First-principles data

compound  symmetry  theory  remark  magnetization M [μ_B/atom]
Ca2Zn3Ge  Pmc21  r2SCAN+rVV10  -  0.0
cubic Laves phase NbCo2  -  r²SCAN  -  1.1
Zr3PbC  Pm-3m  r²SCAN  -  0.0
CaTlBi2  P4/mmm  r²SCAN  -  0.0
CuZnAuSnS4  I-4  r2SCAN+rVV10  -  0.0
Mg3Al4Mo(HPO4)4(PO4)4·8H2O  P1  PBE0  the magnetic order is undecided  0.1
K2SnTe3  P-1  r2SCAN+rVV10  -  0.0
SiSeS  P21/c  optB86b-vdW  -  0.0
TlCe2O2  I4/mmm  r2SCAN+rVV10  -  0.0
Mn5Ga6  C2/m  r²SCAN  -  0.0
K4Ta3O10  I4/mmm  r²SCAN  the magnetic order is undecided  0.1
Zn2Ge2SbP3  C2  r2SCAN+rVV10  -  0.0
HgZn2Se3  Cc  r²SCAN  -  0.0
Sn3GeO5  P21  HSEsol  -  0.0
FeVTe2  P-3m1  HSE  -  0.0
SrCaCu  Cmcm  r2SCAN+rVV10  -  0.0
Cu3FeS4  I-42m  r²SCAN  -  0.4
Fe31Si  Fm-3m  r²SCAN  -  2.5
rutile-type MgH2  -  r²SCAN  -  0.0
Rb2HgPdBr6  I4/mmm  r2SCAN+rVV10  -  0.0
SnV4O12  P2/c  HSE  -  0.0
La2Mo3O12  C2/c  r²SCAN  -  0.0
Sr2Pt4SiAs2  I-4m2  r²SCAN  -  0.0
Ca3RhSn3  C2/m  r²SCAN  -  0.0
CoCu3Al4  Im-3m  r²SCAN  -  0.0
enstatite (MgSiO3)  -  r²SCAN  -  0.0
Zr2MnFe3  P63/mmc  r²SCAN  -  1.2
CuSi  Immm  r²SCAN  -  0.0
GdTe  Fm-3m  r²SCAN  -  0.0
RbNa5As2  P3m1  r2SCAN+rVV10  -  0.0
Nd2Zn2Te  R-3m  r²SCAN  4f moments left out  0.0
CsYZnSe3  Cmcm  r2SCAN+rVV10  -  0.0